Simulation summary

Compound, System, Theory, Remark, Electron Schottky barrier shift (positive if the effective work function rises) [eV]
Si on Mo's site in a stack of monoclinic HfO2(010) between Mo(110) electrodes, "in the electrode's outer plane at interface 1, at a site bonded to 10 Mo + 1 O, 9.4×10¹³ per cm²", PBEsol, one site in one model; only its sign was checked against measurements, 0.01
La on Ta's site in a stack of amorphous Ta2O5 between TiN(001) electrodes with 5.2 more O per nm², "mixed N/O site (1 N, 6 O), 2.9 Å from the electrode's outermost plane at interface 1, 8.6×10¹³ cm⁻²", HSE06, one site in one model; includes a wider rearrangement of the stack; another form of the defect shifts it differently; only its sign was checked against measurements, 0.04
substitutional Al at the Hf site in an amorphous HfO2 stack between TiN(001) electrodes, "interface 1, a-HfO2 side, 3.2 Å from the electrode's outermost atomic plane, N_1O_5-coordinated site, 8.6×10¹³/cm²", r2SCAN, one site in one model; the defect moves or rebonds away from this site; includes a wider rearrangement of the stack; only its sign was checked against measurements, 0.22